Computed values

According to r²SCAN, TaNi₂Ir (space group Amm2) has a DOS(EF) (with SOC) of 0.28 per eV per atom and a cohesive energy per atom with spin-orbit coupling (SOC) of 6.24 eV atom⁻¹. According to r²SCAN, Ag₃Au (space group Pmmn) has a DOS(EF) (with SOC) of 0.27 per eV per atom. According to r²SCAN, Mg₅RhPt₆ (space group Immm) has a DOS(EF) (with SOC) of 0.40 per eV per atom and a cohesive energy per atom with spin-orbit coupling (SOC) of 4.44 eV atom⁻¹. At the r²SCAN level, AgAu₄Bi (space group F4̄3m) shows a DOS(EF) (with SOC) of 0.25 per eV per atom. According to r²SCAN, Ta6NbW5 (space group Immm) has a DOS(EF) (with SOC) of 0.86 per eV per atom and a cohesive energy per atom with spin-orbit coupling (SOC) of 7.53 eV atom⁻¹. At the r²SCAN level, LaPt₅Sb (space group R3̄) shows a DOS(EF) (with SOC) of 0.45 per eV per atom. According to r²SCAN, Ti₂IrPt (space group P4/mmm) has a DOS(EF) (with SOC) of 0.71 per eV per atom and a cohesive energy per atom with spin-orbit coupling (SOC) of 6.15 eV atom⁻¹. At the r²SCAN level, Nb₄MoSn₂Si (space group I4/mcm) shows a DOS(EF) (with SOC) of 0.64 per eV per atom. According to r²SCAN, In₄Ga₄Sn (space group I4/mmm) has a DOS(EF) (with SOC) of 0.36 per eV per atom. At the r²SCAN level, BaRh₆Bi₄ (space group P6̄m2) shows a DOS(EF) (with SOC) of 0.52 per eV per atom. At the r²SCAN level, ZrMnSb2 (space group P-3m1) shows a DOS(EF) (with SOC) of 0.36 per eV per atom. According to r²SCAN, MgAuZn (space group I4mm) has a DOS(EF) (with SOC) of 0.26 per eV per atom.